DFT results

r2SCAN run on BiAg2Pd (F-43m) (remark: metallic, and in good metals electrons carry most of the heat) finished: B/G ratio = 7.51, speed of longitudinal sound waves = 3.20 km s⁻¹, shear-wave speed c_s = 1.07 km s⁻¹, average elastic wave velocity v_m = 1.22 km s⁻¹, T_D = 136 K, theoretical minimum κ_L = 0.41 W/mK
r2SCAN+rVV10 shifted to the HSE06 gap run on ordered CsYTe1.5Se0.5 (P3m1) finished: ordinary refractive index at 589 nm = 2.74, refractive index n_c at 589 nm = 2.57